[PET-MAD-S 1.6 (machine-learned potential)] anti-Ruddlesden–Popper Ca₄Bi₂O, +1.5% axial strain in the [100] direction: volume = 26.6 Å³/atom
[vdW-DF] Ta₂CoZn in P4/mmm, No. 123: density of states within about 0.2 eV of the Fermi level = 0.758 states/eV per atom, mean Fermi velocity = 3.272 10⁵ m/s
[vdW-DF-cx] B₄N₂PSb in Cm, No. 8: computed band gap = 0.00 eV
[PBEsol] K2PdZn2Cl8 in C2/m: formation energy = -1.27 eV/atom